DFT results

Formula, System, Functional, Remark, Result
the gas-phase reaction BH2(OtBu) → BH + tBuOH, -, PBE0-D3(BJ), not checked against measurements, reaction enthalpy at 298 K 510.7 kJ/mol; reaction entropy at 298 K and 1 bar 148 J/(mol K)
gas-phase reaction ScBr3 + HI → ScBr2I + HBr, -, r²SCAN-D4//ωB97X-D3(BJ), the same calculation in ωB97M-V missed its lab check on transition metals' reaction enthalpies, reaction enthalpy at 298 K 11.9 kJ/mol
gas-phase reaction Al(acac)Cl2 → Al(CH3C(O)CHC(CH2)O)Cl + HCl, acac: acetylacetonate, rev-vdW-DF2//PBE0-D3(BJ), not checked against measurements, reaction enthalpy at 298 K 284.1 kJ/mol
gas-phase reaction Mo(NtBu)2(NMe2)2 + H2 → Mo(NtBu)2H(NMe2) + HNMe2, -, ωB97M-V//PBE0-D3(BJ), not checked against measurements, reaction enthalpy at 298 K 38.8 kJ/mol; Gibbs energy of reaction at 298 K and 1 bar 22 kJ/mol; Gibbs energy of reaction at 500 K and 1 bar 10 kJ/mol; Gibbs energy of reaction at 700 K and 1 bar -2 kJ/mol